Simulation summary

Fe adsorbed on free-standing single-layer 2H-MoS2 / HSE06 (remark: not checked against measurements) / binding energy of the free neutral atom to the sheet (positive if bound) 0.84 eV
interstitial of Ni within the atomic layer of free-standing single-layer GaSe / r2SCAN+rVV10 (remark: not checked against measurements) / binding energy of the free neutral atom to the sheet (positive if bound) 3.94 eV
titanium interstitial embedded in the layer of an unsupported 2H-MoTe2 monolayer / r2SCAN+rVV10 (remark: not checked against measurements) / binding energy of the free neutral atom to the sheet (positive if bound) 4.44 eV
C adsorbed on free-standing single-layer 2H-MoSe2 / r2SCAN+rVV10 (remark: the same atoms are lower as another defect; not checked against measurements) / binding energy of the free neutral atom to the sheet (positive if bound) 2.30 eV
1T-PtSe2 (monolayer, free-standing), defect: Cl adatom / rev-vdW-DF2 (remark: not checked against measurements) / binding energy of the free neutral atom to the sheet (positive if bound) 1.48 eV
Ti adatom (on Se face) on free-standing Janus 2H-MoSSe monolayer / HSE06 (remark: the same atoms are lower as another defect; not checked against measurements) / binding energy of the free neutral atom to the sheet (positive if bound) 1.19 eV
Ni adsorbed on free-standing single-layer 2H-WS2 / HSE06 (remark: not checked against measurements) / binding energy of the free neutral atom to the sheet (positive if bound) 1.66 eV
an adatom of Mo on free-standing monolayer phosphorene / r2SCAN+rVV10 (remark: the same atoms are lower as another defect; not checked against measurements) / binding energy of the free neutral atom to the sheet (positive if bound) 3.12 eV
adsorbed H atom on an isolated single layer of 2D arsenic in the buckled honeycomb phase / r2SCAN+rVV10 (remark: not checked against measurements) / binding energy of the free neutral atom to the sheet (positive if bound) 1.26 eV
Au adsorbed on free-standing single-layer 2H-WTe2 / r2SCAN+rVV10 (remark: not checked against measurements) / binding energy of the free neutral atom to the sheet (positive if bound) 1.31 eV
1T-ZrSe2 (monolayer, free-standing), defect: Au adatom / rev-vdW-DF2 (remark: not checked against measurements) / binding energy of the free neutral atom to the sheet (positive if bound) 1.89 eV
an adatom of C on free-standing monolayer 1T-SnS2 / r2SCAN+rVV10 (remark: the same atoms are lower as another defect; not checked against measurements) / binding energy of the free neutral atom to the sheet (positive if bound) 3.25 eV
in-layer Se_int in 2H-WSe2 (free-standing monolayer, εxx = εyy = +4%) / HSE06 (remark: the same atoms are lower as another defect; not checked against measurements) / binding energy of the free neutral atom to the sheet (positive if bound) -1.49 eV
single aluminum atom adsorbed on a suspended GaS monolayer / rev-vdW-DF2 (remark: not checked against measurements) / binding energy of the free neutral atom to the sheet (positive if bound) 1.04 eV
single Sc atom adsorbed on a suspended h-BN monolayer / rev-vdW-DF2 (remark: not checked against measurements) / binding energy of the free neutral atom to the sheet (positive if bound) 0.56 eV
an adatom of Ti on free-standing monolayer InSe / rev-vdW-DF2 (remark: not checked against measurements) / binding energy of the free neutral atom to the sheet (positive if bound) 3.76 eV
1T-PtS2 (monolayer, free-standing), defect: Al adatom / HSE06 (remark: the same atoms are lower as another defect; not checked against measurements) / binding energy of the free neutral atom to the sheet (positive if bound) 2.23 eV
Sn_ad on free-standing puckered single-layer SnS / rev-vdW-DF2 (remark: not checked against measurements) / binding energy of the free neutral atom to the sheet (positive if bound) 1.72 eV
single oxygen atom adsorbed on a suspended MoSi2N4 monolayer / rev-vdW-DF2 (remark: not checked against measurements) / binding energy of the free neutral atom to the sheet (positive if bound) 2.50 eV
an adatom of Bi on free-standing monolayer 1T-HfSe2 / rev-vdW-DF2 (remark: not checked against measurements) / binding energy of the free neutral atom to the sheet (positive if bound) 0.80 eV
Au adatom (on S face) on free-standing Janus 2H-WSSe monolayer / rev-vdW-DF2 (remark: not checked against measurements) / binding energy of the free neutral atom to the sheet (positive if bound) 0.87 eV
1T-SnSe2 (monolayer, free-standing), defect: F adatom / HSE06 (remark: the same atoms are lower as another defect; not checked against measurements) / binding energy of the free neutral atom to the sheet (positive if bound) 1.76 eV
an adatom of Ge on free-standing monolayer GeS (puckered) / HSE06 (remark: not checked against measurements) / binding energy of the free neutral atom to the sheet (positive if bound) 2.10 eV
1T-HfS2 (monolayer, free-standing), defect: C adatom / rev-vdW-DF2 (remark: the same atoms are lower as another defect; not checked against measurements) / binding energy of the free neutral atom to the sheet (positive if bound) 3.67 eV
1T-ZrS2 (monolayer, free-standing), defect: Cl adatom / HSE06 (remark: not checked against measurements) / binding energy of the free neutral atom to the sheet (positive if bound) 0.64 eV